Calculated properties

Crystal & Symmetry & System & Theory & Remark & Result \\
\hline
MgGa2GeN4 & I-42m & Al on Ge's site & r²SCAN with HSE06 band edges & further charges may be stable & unpaired electrons (charge 0) 1; unpaired electrons (charge -1) 0.00 \\
orthorhombic MgPd$_{2}$PtO$_{6}$ & #65 & Pd self-interstitial ($\mathrm{Pd_{i}}$) & r²SCAN with HSE06 band edges & further charges may be stable & unpaired electrons (charge +1) 1 \\
Sr7Zr(BO3)6 & R-3 & La on Sr's site, site 3a at 0 0 0 & r²SCAN with HSE06 band edges & further charges may be stable & unpaired electrons (charge +1) 0.00; unpaired electrons (charge 0) 1 \\
monoclinic TiGe$_{2}$O$_{6}$ & #15 & Al at the Ge position ($\mathrm{Al_{Ge}}$) & r²SCAN with HSE06 band edges & - & unpaired electrons (charge +2) 1; unpaired electrons (charge +1) 0.00; unpaired electrons (charge 0) 1; unpaired electrons (charge -1) 0.00 \\
hexagonal Y$_{3}$CuGeSe$_{7}$ & #173 & Sb at the Ge position ($\mathrm{Sb_{Ge}}$) & r²SCAN with HSE06 band edges & - & unpaired electrons (charge +1) 0.00; unpaired electrons (charge 0) 1; unpaired electrons (charge -1) 0.00 \\
cubic antiperovskite Ca$_{3}$BiN & - & C at the N position ($\mathrm{C_{N}}$) & r²SCAN with HSE06 band edges & - & unpaired electrons (charge +1) 2; unpaired electrons (charge 0) 1; unpaired electrons (charge -1) 0.00 \\
LiSr2(CN2)Br3 & Fd-3m & Sr on Li's site & r²SCAN with HSE06 band edges & further charges may be stable & unpaired electrons (charge +1) 0.00; unpaired electrons (charge 0) 1 \\
Dy2OS2 & P21/c & O vacancy & r²SCAN with HSE06 band edges & further charges may be stable & unpaired electrons (charge +2) 0.00; unpaired electrons (charge +1) 1; unpaired electrons (charge 0) 0.00 \\